Calculated properties

When monoclinic C8H4N2 (P21/c, no. 14) (pressurized to 1.5 GPa) is calculated with HSE06+D3, the theoretical smallest valence-to-conduction band gap at the same k-point is 4.065 eV.
We ran r2SCAN+D3(BJ) on monoclinic CsH2O8P2Sc (P21/c, no. 14) (+4.5% [100] uniaxial strain) and found that its CBM effective mass is 4.19 mₑ.
We ran TASK on a 2D sheet of Bi2Ge2S5 and found that its theoretical smallest valence-to-conduction band gap at the same k-point is 1.284 eV.
When tetragonal AlPt2Ti (P4/mmm, no. 123) (under biaxial strain of -3% in the (001) plane) is calculated with DFT (r2SCAN) (remark: without LO-TO splitting), the top zone-centre optical mode is 364 cm⁻¹.
When monoclinic Al2AsBiH2Rb2 (Pm, no. 6) (-0.8% [010] uniaxial strain) is calculated with DFT-PBEsol, the CBM effective mass is 0.12 mₑ.
When Be2BO3H (R-3c) (+1.5% biaxial strain in the (0001) plane) is calculated with DFT-PBEsol, the average volume per atom is 9.8 Å³/atom.
When triclinic ordered Zn0.75Cd0.25SiAs1.5Sb0.5 (P1, no. 1) is calculated with DFT (r2SCAN), the average volume per atom is 23.6 Å³/atom.
When tetragonal Al2La4O (I4/mmm, no. 139) (shear strain of +3.6% between the [110] and [001] directions) is calculated with hybrid DFT (HSE06), the density of states within about 0.2 eV of the Fermi energy is 0.518 states/eV per atom, the energy relative to the unstrained structure is 2.064 meV per atom and the shearing stress is 0.605 GPa.
When Ag2O3 (Fdd2) (+2% biaxial strain in the (100) plane, other dimensions held) is calculated with DFT (r2SCAN), the mean nearest-neighbour distance is 1.992 angstrom, the shortest Ag–neighbor distance in the first coordination shell is 1.965 angstrom and the distance from Ag to its farthest first-shell neighbor is 2.059 angstrom.
We ran DFT (r2SCAN) on orthorhombic Au4Fr3Rb (Pmmm, no. 47) and found that its average volume per atom is 39.4 Å³/atom.
We ran r2SCAN-L on tetragonal BiNb2SbTi2 (I4mm, no. 107) and found that its density of states within about 0.2 eV of the Fermi energy is 0.729 states/eV per atom.
When rhombohedral ordered Cd0.25Zn0.75O (R-3m, no. 166) (under biaxial strain of -1% in the (0001) plane) is calculated with DFT-PBEsol, the energy at which optical absorption first reaches 10 per micrometre is 2.537 eV, the optical reflectance for 589 nm light is 21.16 %, the RI at 589 nm is 2.663, the k (589 nm) is 0.305, the RI at 193 nm is 2.207 and the k (193 nm) is 0.831.